Computed values

RPBE gives isolated Al(ads) on biaxially strained Ti(0001) (ε = −3%, compressive) (remark: the same calculation in r2SCAN+rVV10 missed its lab check on metal adatoms; the clean slab's structure differs between functionals) a ΔE_ads from the free atom (negative = exothermic) of -3.334 eV.
r²SCAN+rVV10 predicts that a single Co adatom on Rh(111) with a quarter monolayer of C (remark: this method missed its lab check on metal adatoms; the slab's magnetism may be an artefact; the added element's arrangement is assumed) has a ΔE_ads from the free atom (negative = exothermic) of -5.826 eV.